DFT results

| crystal | space group | system | functional | remark | result |
|---|---|---|---|---|---|
| HfTi2Si2 | No. 127 | (101) slab, 9.0 Å film | HSE06 | doubtful: it includes the strain energy of another functional's geometry | surface energy 2.51 J/m2 |
| Ba2Mg2Sb3 | No. 2 | neutral magnesium interstitial, 28-atom cell | HISS | - | calculated widest gap near the Fermi level 0.768 eV; calculated gap between filled and empty levels 0.768 eV |
| Ti6O | Cmmm | (100) surface, 8.8 Å film | BEEF-vdW | - | calculated band gap 0.00 eV |
| MoReS3Te | No. 31 | ultrathin sheet, 2 layers | vdW-DF-cx | - | calculated band gap 0.00 eV |